First-principles data

Formula & Symmetry & Theory & Result \\
\hline
yttrium tantalum carbide YTaC$_{2}$ & Pnma & r²SCAN & average Bader volume per Y atom 13.3 Å3; average Bader volume per Ta atom 12.2 Å3; average Bader volume per C atom 15.0 Å3 \\
Ta$_{2}$NbIn intermetallic & P4/mmm & r²SCAN & average Bader volume per Ta atom 18.5 Å3; average Bader volume per Nb atom 17.2 Å3; average Bader volume per In atom 19.9 Å3 \\
Ba$_{4}$AsPO & Cmcm & r2SCAN+rVV10 & average Bader volume per Ba atom 28.5 Å3; average Bader volume per As atom 48.0 Å3; average Bader volume per P atom 46.0 Å3; average Bader volume per O atom 15.5 Å3 \\
barium gold indium nitride Ba$_{6}$AuIn$_{2}$N & P2$_{1}$/c & r²SCAN & average Bader volume per Ba atom 33.8 Å3; average Bader volume per Au atom 41.1 Å3; average Bader volume per In atom 68.2 Å3; average Bader volume per N atom 20.4 Å3 \\
barium gold silicide BaAu$_{2}$Si$_{2}$ & I4/mmm & r²SCAN & average Bader volume per Ba atom 23.7 Å3; average Bader volume per Au atom 23.4 Å3; average Bader volume per Si atom 18.0 Å3 \\
Sn$_{2}$PSe & R-3m & r²SCAN & average Bader volume per Sn atom 21.5 Å3; average Bader volume per P atom 24.6 Å3; average Bader volume per Se atom 28.3 Å3 \\
Mn2GaN & P63/mmc & r²SCAN & average Bader volume per Mn atom 10.3 Å3; average Bader volume per Ga atom 17.3 Å3; average Bader volume per N atom 10.0 Å3 \\
Ca(BF$_{4}$)$_{2}$ & C2/c & r²SCAN & average Bader volume per Ca atom 11.6 Å3; average Bader volume per B atom 1.0 Å3; average Bader volume per F atom 15.3 Å3 \\
TiV6Cr2 & C2/m & r²SCAN & average Bader volume per Ti atom 11.2 Å3; average Bader volume per V atom 13.1 Å3; average Bader volume per Cr atom 15.2 Å3 \\
Ni12As5 & I4/m & r²SCAN & average Bader volume per Ni atom 10.8 Å3; average Bader volume per As atom 14.6 Å3 \\
magnesium rhodium platinum boride Mg$_{2}$Rh$_{4}$Pt$_{2}$B & I4/mmm & r²SCAN & average Bader volume per Mg atom 5.2 Å3; average Bader volume per Rh atom 17.4 Å3; average Bader volume per Pt atom 20.2 Å3; average Bader volume per B atom 5.3 Å3 \\
rubidium barium cadmium antimonide Rb$_{2}$BaCdSb$_{2}$ & Pmc2$_{1}$ & r2SCAN+rVV10 & average Bader volume per Rb atom 30.5 Å3; average Bader volume per Ba atom 29.8 Å3; average Bader volume per Cd atom 27.8 Å3; average Bader volume per Sb atom 51.5 Å3 \\
Fe$_{3}$Ir intermetallic & Fm-3m & r²SCAN & average Bader volume per Fe atom 10.6 Å3; average Bader volume per Ir atom 19.0 Å3 \\
cesium mercury aluminum fluoride CsHgAlF$_{6}$ & Imma & r²SCAN & average Bader volume per Cs atom 35.7 Å3; average Bader volume per Hg atom 18.1 Å3; average Bader volume per Al atom 3.0 Å3; average Bader volume per F atom 14.5 Å3 \\
manganese cobalt antimonide Mn$_{2}$CoSb & Imm2 & r²SCAN & average Bader volume per Mn atom 12.5 Å3; average Bader volume per Co atom 13.9 Å3; average Bader volume per Sb atom 21.7 Å3 \\
HfTi$_{2}$Ni$_{3}$PdAs$_{4}$ & Pm & r²SCAN & average Bader volume per Hf atom 13.3 Å3; average Bader volume per Ti atom 10.3 Å3; average Bader volume per Ni atom 12.8 Å3; average Bader volume per Pd atom 16.8 Å3; average Bader volume per As atom 20.1 Å3 \\
ZnNiP$_{2}$O$_{7}$ & P-1 & r2SCAN+U & average Bader volume per Zn atom 10.1 Å3; average Bader volume per Ni atom 8.9 Å3; average Bader volume per P atom 2.8 Å3; average Bader volume per O atom 13.2 Å3 \\
La2Pd4Al3 & Cmce & r²SCAN & average Bader volume per La atom 21.2 Å3; average Bader volume per Pd atom 24.8 Å3; average Bader volume per Al atom 10.6 Å3 \\
francium mercury iodide Fr$_{2}$Hg$_{3}$I$_{8}$ & Cm & r2SCAN+rVV10 & average Bader volume per Fr atom 45.9 Å3; average Bader volume per Hg atom 28.0 Å3; average Bader volume per I atom 49.6 Å3 \\
V$_{5}$WMn$_{6}$ intermetallic & Cmmm & r²SCAN & average Bader volume per V atom 11.5 Å3; average Bader volume per W atom 18.2 Å3; average Bader volume per Mn atom 14.3 Å3 \\
manganese indium fluoride MnIn$_{2}$F$_{8}$ & C2/m & r2SCAN+U & average Bader volume per Mn atom 10.4 Å3; average Bader volume per In atom 11.0 Å3; average Bader volume per F atom 14.5 Å3 \\
Ti$_{4}$Ru intermetallic & R-3m & r²SCAN & average Bader volume per Ti atom 12.9 Å3; average Bader volume per Ru atom 28.0 Å3 \\
strontium bismuth iron oxide Sr$_{2}$BiFeO$_{5}$ & Cmc2$_{1}$ & r2SCAN+U & average Bader volume per Sr atom 16.9 Å3; average Bader volume per Bi atom 19.3 Å3; average Bader volume per Fe atom 9.9 Å3; average Bader volume per O atom 15.6 Å3 \\
PdAg$_{4}$Au intermetallic & C2/m & r²SCAN & average Bader volume per Pd atom 17.0 Å3; average Bader volume per Ag atom 16.2 Å3; average Bader volume per Au atom 19.4 Å3 \\